crystal; space group; case; functional; remark; result
amorphous oxide with a metal composition of In:Ga:Zn = 2:1:3; -; O atom (neighbours Zn at 2.10 Å (which has 5 O), In at 2.19 Å (5 O), In at 2.21 Å (5 O), In at 2.48 Å (6 O), In at 2.53 Å (6 O)), quenched structure 7, no defects; r2SCAN; "not checked against measurements; a learned potential made the glass"; ΔEB(O 1s, initial state) with respect to the pristine-film O average 0.20 eV
β-gallium oxide; -; S incorporated on the O sublattice next to S incorporated on the O sublattice, charge +1, spin 1/2, on the O site with 3 Ga at a mean 1.91 Å and the O site with 3 Ga at a mean 1.91 Å, about Ci symmetry, nucleus: Ga with 5 O at 1.91 to 2.12 Å and 1 S at 2.31 Å, 2.31 Å from the atom with the most spin, mean of 2 alike; PBEsol on HSE06 geometries; this charge is never the stable one; "⁶⁹Ga quadrupole coupling constant -12.1 MHz; ∫(ρ↑ − ρ↓) dV over the atom's Voronoi cell 0.000 electrons"
nickel monoaluminide (NiAl); Pm3̄m; vacancy-mediated In diffusion, from substitutional In on the Ni sublattice plus an Ni vacancy, the most stable pair having In on an Al site; r2SCAN; -; "μ(In) at the transition state 0 μ_B; saddle-point relaxation volume 16.6 Å3; minimum In-Ni distance at the transition state 2.43 Å; minimum In-Al distance at the transition state 2.68 Å"
gas-phase abstraction reaction of O atoms with Ta(CH₃O)₅ to give Ta(CH₃O)₄(HCHO) and OH; -; -; transition-state theory with Eckart tunneling on PBE0-D3(BJ)//ωB97X-D3(BJ); "not checked against measurements; overstated, as the saddle lies below the reactants"; "log₁₀ of the second-order rate constant (cm³ molecule⁻¹ s⁻¹) in the infinite-pressure limit at 100 °C -9.2; log₁₀ of the second-order rate constant (cm³ molecule⁻¹ s⁻¹) in the infinite-pressure limit at 200 °C -9.2; log₁₀ of the second-order rate constant (cm³ molecule⁻¹ s⁻¹) in the infinite-pressure limit at 300 °C -9.2; log₁₀ of the second-order rate constant (cm³ molecule⁻¹ s⁻¹) in the infinite-pressure limit at 400 °C -9.2"
baddeleyite (zirconia); -; Si incorporated on the Zr sublattice next to an interstitial H atom, charge 0, spin 1/2, about C1 symmetry, nucleus: O with 1 Si at 1.64 Å and 2 Zr at 2.16 to 2.17 Å, 1.64 Å from the atom with the most spin; PBEsol on HSE06 geometries; this charge is never the stable one; "¹⁷O isotropic hyperfine coupling constant -12.1 MHz; anisotropic part b of the ¹⁷O hyperfine interaction (A∥ = a_iso + 2b) -6.05 MHz; quadrupolar coupling constant χ of oxygen-17 2.16 MHz; ∫(ρ↑ − ρ↓) dV over the atom's Voronoi cell 0.034 electrons"
wurtzite AlN; P63mc; Ni on Al's site, charge -1, spin 1, about Cs symmetry, nucleus: Al with 4 N at 1.85 to 1.92 Å, 3.06 Å from the atom with the most spin; HSE06; the isotropic part lacks core polarization; "isotropic hyperfine parameter a for ²⁷Al -1.89 MHz; b(²⁷Al) = (A∥ − A_iso)/2 0.56 MHz"
OH-covered bixbyite-type Y₂O₃(111) with 3.1 nm⁻² bridge-bonded OH, after one-for-one Br-for-OH exchange of 3.1 OH nm⁻²; -; reaction OH(surface) + HBr(g) → Br(surface) + H2O(g), surface unit cell of 1.94 nm²; r2SCAN+rVV10; not checked against measurements; "cumulative average reaction energy up to this coverage, starting from zero -0.77 eV; ΔEr averaged over the coverage interval starting at 2.1 nm⁻² and ending at this coverage -0.26 eV"
c-boron nitride; -; B on the N site, μ_tot(q = +4) = 0 μB, μ_tot(q = +3) = 1 μB; DD-r2SCAN; "one charge is never the lowest (negative U); an unsure charge correction; such values missed their lab check"; spectral width of the emission at T = 0 K (e⁻ capture, initial q = +4) 0.64 eV
surface step SiHOCH(CH₃)₂* → CH₃CH(CH₃)O* + SiH* on silicon/titanium-terminated C54-TiSi₂(131), cell axes a < b < c; -; -; r2SCAN+rVV10//rev-vdW-DF2; not checked against measurements; ΔrE for separately adsorbed species -0.30 eV
diamond cubic Si; Fd-3m; Au on Si's site next to Ge on Si's site, charge +1, spin 1, about Cs symmetry, nucleus: Si with 4 Si at 2.34 to 2.36 Å, 3.88 Å from the atom with the most spin, mean of 2 alike; HSE06; the ground state is unsure; "∫(ρ↑ − ρ↓) dV over the atom's Voronoi cell 0.039 electrons; s contribution to the site's PAW-sphere spin magnetisation 0.001 electrons; local p-channel spin population (PAW-sphere projection) 0.012 electrons; d-projected spin magnetization within the atom's PAW sphere 0.004 electrons"
OH-terminated α-quartz SiO₂(0001) (9.7 geminal silanols/nm²); -; "etch step (*O)SiF3 + HF(g) + iPrOH(g) → *OH + CH3(CH(CH3)(OH))(g) + SiF4(g) (HF breaking the last Si-O back bond, with iPrOH as the proton's relay; once the site has reacted with 1 HF), surface unit cell of 1.44 nm²"; ωB97M-V//r2SCAN+rVV10 with a CCSD(T) cluster correction; not checked against measurements; "coadsorption energy of the two molecules before reaction (negative = bound) -1.33 eV; reaction energy from the separated reactants to the separated products -0.22 eV; reaction energy to the adsorbed products, referenced to the separated reactants, excluding desorption -0.83 eV; total desorption energy of both gaseous products 0.61 eV"
molybdenum (Mo); Im3̄m; ordered alloy with Ta on 1 of 16 Mo sites, Mo₁₅Ta (Pm-3m), neutral cell, [100] uniaxial tension with lateral and shear stresses relaxed; r2SCAN; -; "elastic strain energy per atom under a tensile strain of 13.4% 255.7 meV/atom; elastic strain energy per atom under a tensile strain of 15% 299.6 meV/atom; elastic strain energy per atom under a tensile strain of 17.5% 367.5 meV/atom"
Ce-substituted Pbca HfO₂ (antipolar orthorhombic), Ce/(all cations) = 12.5%; -; polar-phase (111) in-plane lattice, ε∥ = -2%, this phase in its lowest-energy epitaxial orientation, single quasirandom Hf₂₈Ce₄O₆₄ supercell; LDA; not checked against measurements; "minimum pseudocubic lattice parameter 4.986 Å; bpc (apc ≤ bpc ≤ cpc) 5.033 Å; maximum pseudocubic lattice parameter 5.170 Å"
O vacancy near the interface of GeO₂-on-Ge(001) (structure model 2); -; 1.5 Å into the Ge from interface 1, total charge 0, reaction: Ge-Ge + H2 → Ge-H + H-Ge; HSE06; "one path at one site in one model; not checked against measurements"; "initial-state energy relative to the isolated neutral site and gas-phase H₂ 0.10 eV; energy of the transition state with respect to the neutral site plus free H₂ 2.64 eV"
sapphire (alumina); -; Ni incorporated on the Al sublattice, charge -1, spin 1, about C3 symmetry, nucleus: O with 3 Al at 1.81 to 1.92 Å and 1 Ni at 1.98 Å, 1.98 Å from the atom with the most spin, mean of 6 alike; DD-PBE0 on HSE06 geometries; -; "¹⁷O isotropic hyperfine coupling constant -20.0 MHz; anisotropic part b of the ¹⁷O hyperfine interaction (A∥ = a_iso + 2b) -4.69 MHz; quadrupolar coupling constant χ of oxygen-17 2.30 MHz; ∫(ρ↑ − ρ↓) dV over the atom's Voronoi cell 0.040 electrons"
amorphous Al2O3 between TiN(001) electrodes with 5.2 more O per nm²; -; "interstitial O (1.7 Å into the amorphous Al2O3 from the electrode's outer plane; nearest its centre are O at 0.0 Å, Al at 1.7 Å and Ti at 1.7 Å) in a stack"; PBEsol on r2SCAN geometries; "atoms' shifts narrowly missed their lab check; one small model of the interface; the stack has a lower, rebuilt form; includes a wider rearrangement of the stack; atoms move off their sites"; "defect-induced O 1s core-level binding energy shift (initial-state approximation, single atom at 2.8 Å from the defect centre, highest-valued of 4 groups there) 0.17 eV; defect-induced N 1s core-level binding-energy shift without final-state effects, for an individual atom 2.8 Å from the defect centre -0.51 eV; defect-induced O 1s core-level binding energy shift (initial-state approximation, single atom at 2.9 Å from the defect centre, lower-valued of 2 groups there) 0.16 eV; defect-induced initial-state O 1s binding-energy shift for one atom 2.9 Å from the defect center (higher-valued of 2 site types at that distance) 0.24 eV; defect-induced N 1s core-level binding-energy shift without final-state effects, for an individual atom 3.0 Å from the defect centre -0.51 eV; defect-induced N 1s core-level binding-energy shift without final-state effects, for an individual atom 3.1 Å from the defect centre -0.43 eV"
reaction Al(C2H5)2(Cp)* → Al(C2H5)2* + (Cp)* on Al-terminated Ni2Al3(10-11); -; -; harmonic transition-state theory on RPBE//rev-vdW-DF2; the barrier may be too low, as DFT didn't follow the whole path; "log10 kb (s⁻¹ per site, unit coverages) at 300 °C 3.3; log10 of the reaction probability per gas-surface collision at 300 °C -6.2"
RhAl; Pm-3m; in tension along [100], other stresses relaxed; r2SCAN; past the first instability in r2SCAN; "frequency of the softest non-translational phonon mode in a small supercell under 27.5% tensile strain (negative values denote imaginary modes) -0.99 THz; frequency of the softest non-translational phonon mode in a small supercell under 30% tensile strain (negative values denote imaginary modes) -1.91 THz; frequency of the softest non-translational phonon mode in a small supercell under 47.5% tensile strain (negative values denote imaginary modes) -4.30 THz"
Y-doped InAs (F-43m, 2.8×10²⁰ cm⁻³, 1.56% of In sites substituted); -; regular array of uncharged dopant atoms, r2SCAN+rVV10-optimized cell of the undoped host, spin-orbit effects omitted; TASK on r2SCAN geometries; not checked against measurements; "v_doped/v_undoped (conduction band velocity, supercell folding corrected, at the filling level for one electron per dopant) 0.99; unfolded conduction-band spectral weight at the Fermi level expected for one electron per dopant 96 %; Y character of the CB (at EF for 1 e⁻ per dopant) 0.5 %; percentage contribution of the replaced atom to the undoped conduction band, at the level it would fill to if each dopant gave one electron 0.9 %"
ditantalum nitride (Ta₂N); P3̄1m; Rh hopping between interstitial positions; RPBE on r2SCAN geometries; "not checked against measurements; a lower, disordered structure isn't counted"; "barrier to migration parallel to the (001) plane 1.25 eV; migration barrier in all three dimensions 2.23 eV; highest saddle-point energy along the Rh diffusion path relative to bulk Rh 6.66 eV"
H interstitial near the interface between HfO₂ and In-terminated InAs(001); -; 6.2 Å into the InAs from interface 1, the upper cation-terminated (001) face of InAs against HfO2, bonded to 1 As at charge +1, bonded to 1 In at charge -1, Fermi level at the VBM of InAs, against H2 molecules; HSE06; "one site in one model; not checked against measurements"; "ΔEf, charge state +1 0.46 eV; ΔEf, charge state 0 1.64 eV"
α-gallium nitride; -; As incorporated on the N sublattice next to Fe incorporated on the Ga sublattice, charge -1, spin 2, about C1 symmetry, nucleus: Ga with 4 N at 1.90 to 1.96 Å, 3.26 Å from the atom with the most spin; HSE06; the isotropic part lacks core polarization; "Fermi contact term for ⁶⁹Ga 9.90 MHz; Ga-69 dipolar hyperfine constant A_dip (A∥ = A_iso + 2A_dip) 0.73 MHz"
SiH₂I adsorbate on delta-Ni₂Si(100) indexed with b < a < c, Ni termination, precovered with CO at 5.7 nm⁻²; -; 1.05 nm² surface supercell; rev-vdW-DF2; "this method missed its lab check on clean surfaces; the layer rearranges into a higher form than its reference, and a lower one may exist"; reaction energy to form it from the gases SiH₄, HI and H₂ -2.25 eV
Ca-Nb co-doped wurtzite GaN with 16.7% Ca and 8.33% Nb on the cation sites; -; stress-free, single Ga₃₆Ca₈Nb₄N₄₈ special quasirandom structure, lowest-barrier path found without constraints for polarization reversal in 48 formula units; PBEsol; not checked against measurements; polarisation switching barrier 79.2 meV per formula unit
4H-SiC; P63mc; C on Si's site next to vanadium (V, which isn't a vacancy) on Si's site, in its lowest form at each charge; HSE06; "its two charges lie on unlike sites or axes; not checked against measurements"; "(+1/0) charge transition level above the VBM at -1.5% hydrostatic volume change 0.942 eV; (+1/0) charge transition level above the VBM at +1.5% hydrostatic volume change 0.873 eV; Fermi level above EV at which the stable charge state changes between +1 and 0, with -2% biaxial strain in the (001) plane 1.016 eV; Fermi level above EV at which the stable charge state changes between +1 and 0, with +2% biaxial strain in the (001) plane 0.653 eV; (+1/0) charge transition level above the VBM at -1% strain under uniaxial stress along [100], most favorable defect orientation 0.857 eV; (+1/0) charge transition level above the VBM at +1% strain under uniaxial stress along [100], most favorable defect orientation 0.806 eV"
single Si atom on a pristine freestanding 1H-WSe₂ monolayer; -; at the penetration transition state; r2SCAN+rVV10; "bonds of the sheet break open; new bonds form within the sheet"; "host-sheet strain energy E_strain 5.79 eV; net spin moment 0.00 μ_B"
amorphous In-Ga-Zn oxide (In:Ga:Zn = 5:1:6); -; "Zn atom (bonded to 4 O; 3.73 Å from the defect) at interstitial H (charge -1; as H on metal; nearest metals Zn at 1.6 Å, Zn at 1.9 Å, In at 2.0 Å, Zn at 2.2 Å and In at 3.4 Å)"; r2SCAN; "not checked against measurements; a learned potential made the glass; usually not the lowest form at this charge; without the cell's charged background, about 0.2 eV higher per unit of positive charge; with the core hole its sign may differ"; "ΔEB(Zn 1s, initial state) with respect to the pristine-film Zn average -0.25 eV; initial-state chemical shift of the Zn 1s XPS binding energy from the same atom's defect-free value -0.04 eV"
zinc blende gallium phosphide; F4̄3m; Ga on the P site, charge 0, spin 1, about C3v symmetry, nucleus: Ga with 4 P at 2.36 to 2.37 Å, 5.96 Å from the atom with the most spin, mean of 6 alike; r2SCAN on HSE06 geometries; the ground state is unsure; ∫(ρ↑ − ρ↓) dV over the atom's Voronoi cell 0.017 electrons
first transition state in the aqueous cleavage of the Si-C bond of Si(OH)3-CH3 (a cluster model of a low-k organosilicate) by acid hydrolysis with H3O⁺; -; "2 further explicit waters, etchant at 1 mol/L, dissociative path; at this point: Si-C breaks and H transfer"; ωB97M-V/SMD//B3LYP-D4; -; "Si–C(leaving group) Wiberg bond index 0.44; q_IAO(central Si) 1.94 e; IAO-derived partial atomic charge on the C being displaced -0.92 e"
transformation of Br₂ plus Cd(OH)(SH)(H₂O)₂ into SHBr plus CdBr(OH)(H₂O)₂ under aqueous conditions; -; undissociated solutes at 1 mol L⁻¹ in pure water, no explicit solvent molecules; PBE0-D3(BJ)/SMD//B3LYP-D4; checked against only a few measurements; change in Gibbs energy on reaction at 25 °C -91.1 kJ/mol
intact Si-O bond near the interface of HfO₂/SiO₂ on Si-strained Si₀.₇₅Ge₀.₂₅(001); -; 1.7 Å into the amorphous SiO2 from interface 1, the upper (001) face of Si0.75Ge0.25 against SiO2, total charge 0, reaction: among the atoms of Si-O + H2, a step that breaks Hf-H and H-H and forms O-H and Si-H; RPBE; "one path at one site in one model; a more direct path may be much lower; not checked against measurements"; energy of the transition state with respect to the neutral site plus free H₂ 2.89 eV
amorphous indium gallium oxide with an atomic In:Ga ratio of 1:5; -; O atom (neighbours Ga at 1.84 Å (which has 4 O), Ga at 1.85 Å (4 O), Ga at 1.97 Å (5 O)), undefected host, quenched structure no. 1, broadening width 1 eV, energies corrected to reproduce the experimental peak in ZnO; r2SCAN with a full core hole; "such values missed their lab check; a learned potential made the glass"; "oxygen K-edge XAS onset (0.25 Mb cross-section threshold) 532.95 eV; center of gravity of the O K-edge absorption from 528 to 548 eV 539.01 eV; E_peak (O K-edge XAS, peak 1 of 2) 535.1 eV; E_peak (O K-edge XAS, 2nd of 2 peaks) 540.1 eV"